Task: estimate the HSE result for Si on the Hf site next to Sc on the Hf site in o-HfO2 (space group Pca21) (charge 0, spin 1/2, about C1 symmetry, nucleus: Hf with 7 O at 2.03 to 2.29 Å, 4.77 Å from the atom with the most spin) (remark: a lower, rearranged state exists; the electron may be partly the host's own; the isotropic part lacks core polarization).
Answer: principal ¹⁷⁷Hf hyperfine value (smallest in size) 1.46 MHz, principal ¹⁷⁷Hf hyperfine value (middle in size) 1.48 MHz and principal ¹⁷⁷Hf hyperfine value (largest in size) 2.41 MHz

Q: What does HSE give for Ti on Hf's site next to a vacancy of O in HfSiO4 (space group I41/amd) (charge -2, spin 1, about Cs symmetry, nucleus: Hf with 7 O at 2.07 to 2.27 Å, 3.28 Å from the atom with the most spin) (remark: hardly checked against measurements for such a metal; the isotropic part lacks core polarization)?
A: The principal ¹⁷⁷Hf hyperfine value (smallest in size) is 5.21 MHz, the principal ¹⁷⁷Hf hyperfine value (middle in size) is 6.42 MHz and the principal ¹⁷⁷Hf hyperfine value (largest in size) is 10.1 MHz.

Q: What does HSE give for Si on the Hf site next to Si on the Hf site in ordered Hf0.5Zr0.5O2 (space group Pc) (polar orthorhombic phase, Hf and Zr in alternate (001) planes, charge -1, spin 1/2, about C1 symmetry, nucleus: Hf with 7 O at 2.01 to 2.27 Å, 3.42 Å from the atom with the most spin) (remark: hardly checked against measurements for such a metal; this charge is never the stable one; the isotropic part lacks core polarization)?
A: The principal ¹⁷⁷Hf hyperfine value (smallest in size) is -5.16 MHz, the principal ¹⁷⁷Hf hyperfine value (middle in size) is -11.2 MHz and the principal ¹⁷⁷Hf hyperfine value (largest in size) is -12.4 MHz.